According to HSE06 + transition-state theory with r2SCAN prefactors, interstitial H in amorphous InGaZnO4 (cooled at 3 K/ps) (mean over samples) (remark: a learned potential made the glass; the activation energy is too high, to judge by measurements) has a log D (base 10, D in cm²/s) for the +1 charge state at 100 °C of -17.4 and a log D (base 10, D in cm²/s) for the +1 charge state at 200 °C of -14.0.
At the HISS + transition-state theory with r2SCAN prefactors level, missing oxygen atom in amorphous Ga-Zn oxide with an Ga-to-Zn atomic ratio of 2:1 (realization no. 6 of the 168-atom cell) (remark: a learned potential made the glass; not checked against measurements) shows a log10 D_eff [cm²/s] (T = 100 °C, E_F = CBM, trapping at q = 0) of -45.1 and a log10 D_eff [cm²/s] (T = 200 °C, E_F = CBM, trapping at q = 0) of -35.8.